{"formula": "Nb5IrRh4", "sg": "P4/mmm", "case": "(110) slab, 4.0 Å slab", "xc": "r2SCAN+D3(BJ)-ATM", "remark": "doubtful", "D(E) averaged from about 0.2 eV below to about 0.2 eV above EF [states/eV per atom]": 1.065}
{"formula": "LiCaAs", "sg": "P4/nmm", "case": "neutral Ca-on-Li antisite (Ca_Li), calculated in a cell of 24 atoms", "xc": "HSE06 hybrid DFT", "theoretical largest energy gap near the Fermi level [eV]": 1.794, "theoretical energy gap between occupied and unoccupied states [eV]": 0.000}
{"formula": "Ba2NiO4", "sg": "I4/mmm", "case": "(001) slab, 12.9 Å slab", "xc": "OFR2", "theoretical electronic band gap [eV]": 0.00}
{"formula": "HfPtAl", "sg": "P-62c", "xc": "r2SCAN meta-GGA", "D(E) averaged from about 0.4 eV below to about 0.4 eV above EF [states/eV per atom]": 0.364}
{"formula": "In2Te", "sg": "P-3m1", "case": "(0001) slab, 22.1 Å slab", "xc": "r2SCAN+SOC", "theoretical electronic band gap [eV]": 0.00}
{"formula": "Te2SeSO8", "sg": "Cm", "xc": "HSE06 hybrid DFT", "theoretical electronic band gap [eV]": 4.15}
{"formula": "MgZrSi2O7", "sg": "C2", "case": "neutral Cu interstitial (Cu_i), 33-site supercell, all Δμ = 0 relative to the elemental phases", "xc": "HSE06 hybrid DFT", "remark": "doubtful: it includes the strain energy of another functional's geometry", "E_f [eV]": 4.17}
{"formula": "Hf2NbS3Te3", "sg": "P3m1", "case": "Ta-for-Nb substitution (Ta_Nb), 1/4 substitution", "xc": "optB88-vdW", "remark": "doubtful: it includes the strain energy of another functional's geometry", "substitution energy E_sub [eV]": 0.20}
{"formula": "TiAuZn2", "sg": "Fm-3m", "case": "(110) slab, 6.6 Å slab", "xc": "r2SCAN meta-GGA", "D(E) averaged from about 0.2 eV below to about 0.2 eV above EF [states/eV per atom]": 0.695}
{"formula": "stannite Cu2ZnGeS4", "sg": "I-42m", "case": "Fe-for-Ge substitution (Fe_Ge), 1/4 substitution", "xc": "r2SCAN+rVV10", "remark": "doubtful: it includes the strain energy of another functional's geometry", "substitution energy E_sub [eV]": 0.09}
{"formula": "MgZrPd2", "case": "thin film exposing the (110) face, roughly 9 Å in thickness, outermost Mg sites occupied by Ga", "xc": "MS1", "electron work function [eV]": 3.92}
{"formula": "CoV", "sg": "Pm-3m", "case": "(110) surface, 8.1 Å film", "xc": "DFT (PBEsol)", "electron work function [eV]": 4.60}
{"formula": "L12 Pt3Sn", "case": "Pd-for-Sn substitution (Pd_Sn), 1/8 substitution", "xc": "r2SCAN+rVV10", "D(E) averaged from about 0.4 eV below to about 0.4 eV above EF [states/eV per atom]": 0.574}
{"formula": "MgCuP", "sg": "P6_3/mmc", "xc": "HSE06 hybrid DFT", "D(E) averaged from about 0.4 eV below to about 0.4 eV above EF [states/eV per atom]": 0.034, "VRH shear modulus G [GPa]": 29.06, "E_VRH [GPa]": 78.56, "elastic stiffness coefficient c11 [GPa]": 185.9, "elastic stiffness coefficient c12 [GPa]": 115.7, "elastic stiffness coefficient c13 [GPa]": 35.83}
{"formula": "Cd2GeAs4", "sg": "Pnma", "case": "Hf-for-Cd substitution (Hf_Cd), 1/8 substitution", "xc": "r2SCAN meta-GGA", "theoretical energy gap between occupied and unoccupied states [eV]": 0.000}
{"formula": "scheelite-type SrMoO4", "sg": "I41/a", "case": "Ti substituting for Mo, 1 in 4", "xc": "DD-r2SCANH", "theoretical energy gap between occupied and unoccupied states [eV]": 3.631, "total spin magnetic moment of the cell [μB]": 2, "largest single-site spin moment (m_max) [μB]": 0.804}